monoclinic ScAgV2O7 [C2, monoclinic] by MS1 (remark: doubtful: it includes the strain energy of another functional's geometry) -> formation energy -2.44 eV per atom
rhombohedral HfSeCl2 [R3m, rhombohedral] by r2SCAN meta-GGA -> formation energy -1.18 eV per atom
orthorhombic HfZr3Mo2Ge4 [Amm2, orthorhombic] by OFR2 (remark: doubtful: it includes the strain energy of another functional's geometry) -> formation energy -0.69 eV per atom
orthorhombic V4Nb2MoWTe16 [Amm2, orthorhombic] by HSE06 hybrid DFT (remark: doubtful: it includes the strain energy of another functional's geometry) -> formation energy -0.41 eV per atom
rhombohedral Ag5PdSn2 [R3m, rhombohedral] by GGA-PBEsol -> formation energy -0.11 eV per atom
tetragonal TiW2Al5 [P4/mmm, tetragonal] by optB88-vdW (remark: doubtful: it includes the strain energy of another functional's geometry) -> formation energy -0.15 eV per atom
trigonal Ba3Nb2TiO9 [P-3m1, trigonal] by SevenNet-0 (machine-learned potential) -> formation energy -2.92 eV per atom
orthorhombic Pd3Ge [Pmmn, orthorhombic] by BEEF-vdW (remark: doubtful: it includes the strain energy of another functional's geometry) -> formation energy -0.29 eV per atom